Simulation summary

tetragonal MgTc₂B₂ (P4/mbm) | r2SCAN meta-GGA | shear modulus μ: 182 GPa | E: 441 GPa
cubic Ti₄ON₃ (Pm3̄m) | r2SCAN meta-GGA | shear modulus μ: 177 GPa | E: 440 GPa
NaLi2Ba4AgB4S12 (P21) | r2SCAN meta-GGA | shear modulus μ: 14 GPa | E: 37 GPa
tetragonal MgIn (P4/mmm) | r2SCAN+rVV10 | shear modulus μ: 21 GPa | E: 56 GPa
MgRhBi (I4/mmm) | r2SCAN+rVV10 | shear modulus μ: 34 GPa | E: 89 GPa
Be2PdO3 (P42/mmc) | r2SCAN meta-GGA | shear modulus μ: 97 GPa | E: 251 GPa
garnet Li₃Lu₃Te₂O₁₂ | r2SCAN meta-GGA | shear modulus μ: 81 GPa | E: 204 GPa
orthorhombic YGa (Cmcm) | r2SCAN meta-GGA | shear modulus μ: 49 GPa | E: 121 GPa
monoclinic SrCeCu₂O₄ (P2/m) | r2SCAN+U | shear modulus μ: 27 GPa | E: 75 GPa
La2Pd11Ga3Th4O10 (Cmce) | r2SCAN meta-GGA | shear modulus μ: 47 GPa | E: 128 GPa
orthorhombic Sc₂HfSe₄ (Cmmm) | r2SCAN meta-GGA | shear modulus μ: 45 GPa | E: 111 GPa
orthorhombic BaZnClF₃ (Cmc2₁) | r2SCAN meta-GGA | shear modulus μ: 22 GPa | E: 59 GPa
monoclinic LiAg₂SbSeS₃ (Pc) | r2SCAN meta-GGA | shear modulus μ: 12 GPa | E: 33 GPa
CaMg2P2 (P-3m1) | r2SCAN meta-GGA | shear modulus μ: 46 GPa | E: 110 GPa
chalcopyrite magnesium silicon phosphide | r2SCAN meta-GGA | shear modulus μ: 38 GPa | E: 98 GPa
tetragonal Ba₃P₂ (barium phosphide) (I4̄2d) | r2SCAN+rVV10 | shear modulus μ: 19 GPa | E: 46 GPa
monoclinic DyGaI₃Br (P2₁/c) | r2SCAN+rVV10 | shear modulus μ: 5 GPa | E: 13 GPa
monoclinic ordered CdSn₀.₂₅Ge₀.₅Si₀.₂₅As₂ (P2) | r2SCAN+rVV10 | shear modulus μ: 30 GPa | E: 78 GPa
NiWO4 (P2/c) | r2SCAN+U | shear modulus μ: 75 GPa | E: 196 GPa
orthorhombic ordered Sc₀.₅Al₀.₅N (Pna2₁) | r2SCAN meta-GGA | shear modulus μ: 67 GPa | E: 177 GPa
olivine iron germanium sulfide | r2SCAN meta-GGA | shear modulus μ: 30 GPa | E: 78 GPa
K3BiTe3 (P213) | r2SCAN+rVV10 | shear modulus μ: 8 GPa | E: 19 GPa
LuB12 (Fm-3m) | r2SCAN meta-GGA | shear modulus μ: 210 GPa | E: 481 GPa
orthorhombic Li₂GeS₃ (lithium metathiogermanate) (Imm2) | r2SCAN+rVV10 | shear modulus μ: 15 GPa | E: 40 GPa